First-principles data

AlScLa2O6 (P4/mmm, No. 123) was studied in DFT-LDA, where its cell parameter a equals 3.897 angstrom, its c-axis length equals 7.664 angstrom, its mass per unit volume equals 6.359 g/cc, its mean nearest-neighbor separation equals 2.053 angstrom, its smallest first-neighbour distance of aluminum equals 1.800 angstrom and its longest Al–neighbour distance in the first coordination sphere equals 1.948 angstrom.
ordered Sr0.5Ba0.5RuO3 (P4/mmm, No. 123) was studied in DFT (PBEsol), where its DOS within ~0.2 eV of EF equals 0.520 states/eV per atom, its spin polarization near the Fermi level equals 5.55 % and its largest local magnetic moment (spin contribution) equals 1.148 μB.